Computed values

Calculations on TmRu2Al (Fm-3m, #225) (element: Al) with r²SCAN yield a mean screening shift of Al 2p3/2 of 0.41 eV.
With a calculation of masses (PBEsol's bands fitted to HSE06's, without spin-orbit coupling), we obtain for ZrSeS2 (P2_1/m, #11) (carriers: electrons) an electron mass in HSE06, in the lightest direction of 0.18 mₑ, an electron mass in HSE06, in the heaviest direction of 2.83 mₑ, a density-of-states mass of the electrons in HSE06 of 0.91 mₑ, an assured density-of-states mass of the electrons in HSE06 of 0.72 mₑ, a complexity factor of the electrons in HSE06 of 3.4 and an assured complexity factor of the electrons in HSE06 of 3.1.
With GGA-PBE, we obtain for GaAlTeO6 (P312, #149) an electron effective mass of 0.25 m_e.
With r²SCAN, we obtain for Ra2SnO4 (I4/mmm, #139) a formation energy of -2.5 eV/atom.